crystal & symmetry & system & functional & remark & result \\
\hline
Cu3Au-type Ir3Ta & - & - & WC & - & N(E) within ~0.2 eV of E_F 0.377 states/eV per atom; Fermi velocity averaged over the Fermi surface 5.911 10⁵ m/s \\
ZnSnSe2 & R-3m & - & PBE & - & N(E) within ~0.2 eV of E_F 0.119 states/eV per atom \\
BVO4 & Cmmm & at 15 GPa & PBEsol & - & N(E) within ~0.2 eV of E_F 0.135 states/eV per atom \\
D022 Al3Ti & I4/mmm & -3% biaxial strain in the (001) plane & PBEsol & - & N(E) within ~0.2 eV of E_F 0.364 states/eV per atom; Fermi velocity averaged over the Fermi surface 5.237 10⁵ m/s; direction-averaged in-plane stress σ_ip (positive for tension) -9.446 GPa \\
ZrN & P6_3/mmc & +0.75% biaxial strain in the (10-10) plane & PBE & - & N(E) within ~0.2 eV of E_F 0.285 states/eV per atom; strain energy 2.170 meV per atom; direction-averaged in-plane stress σ_ip (positive for tension) 3.884 GPa \\
Pd2GeSi & P2_1 & +0.8% biaxial strain in the (001) plane & PBEsol & - & N(E) within ~0.2 eV of E_F 0.306 states/eV per atom; strain energy 0.713 meV per atom; direction-averaged in-plane stress σ_ip (positive for tension) 0.777 GPa \\
HgCuNa & P-6m2 & - & PBEsol & doubtful & N(E) within ~0.2 eV of E_F 0.288 states/eV per atom; Fermi velocity averaged over the Fermi surface 9.678 10⁵ m/s \\
NiCoGeSi & Pmc2_1 & -4.5% uniaxial strain along [100] & PBEsol & - & N(E) within ~0.2 eV of E_F 0.369 states/eV per atom; strain energy 4.621 meV per atom; uniaxial stress (+ tensile, − compressive) -2.446 GPa \\
AlFeBi2O6 & Fm-3m & - & PBEsol & doubtful & N(E) within ~0.2 eV of E_F 0.400 states/eV per atom; largest atomic spin magnetic moment 0.892 μ_B \\
PbAgAu4La2 & R-3m & - & LAK & - & N(E) within ~0.2 eV of E_F 0.377 states/eV per atom \\
Nb4Sb2O & P-6m2 & - & MS2 & doubtful & N(E) within ~0.2 eV of E_F 0.289 states/eV per atom \\
Sn & Pm-3m & at 8 GPa & SCAN & - & N(E) within ~0.2 eV of E_F 0.477 states/eV per atom; Fermi velocity averaged over the Fermi surface 14.41 10⁵ m/s \\
VTaSe5 & I4mm & at 1.5 GPa & PBEsol & - & N(E) within ~0.2 eV of E_F 0.675 states/eV per atom; largest atomic spin magnetic moment 0.000 μ_B \\
Sn2Ag3Au3 & Pmm2 & - & PBEsol & doubtful & N(E) within ~0.2 eV of E_F 0.310 states/eV per atom \\
SnMnNP & P3m1 & - & PBEsol & - & N(E) within ~0.2 eV of E_F 0.513 states/eV per atom; Fermi velocity averaged over the Fermi surface 3.061 10⁵ m/s; spin polarization around the Fermi energy -24.87 %; largest atomic spin magnetic moment 2.033 μ_B \\
Cu3MnNi4 & I4/mmm & +1% biaxial strain in the (001) plane & PBE & doubtful & N(E) within ~0.2 eV of E_F 0.930 states/eV per atom; spin polarization around the Fermi energy -28.12 % \\